First-principles data

When Zr4Zn6AlSn5 [Fmmm] is calculated with LDA, the density of states within about 0.4 eV of the Fermi energy is 0.427 states/eV per atom.
When the neutral O vacancy (Vac_O) (site 2 of 4) in W₂TiVO₈ [Imm2, No. 44] (36-atom cell, from the pure elements) is calculated with HSE06 (remark: doubtful: it includes the strain energy of another functional's geometry), the ΔE_f is 2.00 eV.
When LaFeCoB₂ [I4̄m2, No. 119] is calculated with BEEF-vdW (remark: doubtful: the average over energy may be far from the value at the Fermi level itself, and can even change the other way), the density of states within about 0.4 eV of the Fermi energy is 0.629 states/eV per atom.
We ran r²SCAN+SOC on Fr₂SnI₄ [I4/mmm, No. 139] (remark: doubtful: it includes the strain energy of another functional's geometry) and found that its enthalpy of formation is -1.35 eV atom⁻¹.
When the (11-20) surface of Na4AgI5 [R-3m] (8.9 Å film) is calculated with LDA (remark: doubtful: it includes the strain energy of another functional's geometry), the surface formation energy is 0.31 J m-2.
When the (110) facet of ScTiPd₂ [P4/mmm, No. 123] (6.7 Å film) is calculated with SOGGA (remark: doubtful: it includes the strain energy of another functional's geometry), the surface formation energy is 1.52 J m-2.
We ran r²SCAN on In substituting for Zn in La2Rh3Zn [R-3m] (1 in 4) and found that its density of states within about 0.4 eV of the Fermi energy is 0.454 states/eV per atom.
When V₄Rh₅ [I4/mmm, No. 139] is calculated with PBEsol (remark: doubtful: the cell is unstable against strain in DFT), the second-order elastic constant C11 is 205.5 GPa, the second-order elastic constant C12 is 351.6 GPa, the second-order elastic constant C13 is 214.8 GPa, the second-order elastic constant C33 is 335.0 GPa and the second-order elastic constant C44 is 138.0 GPa.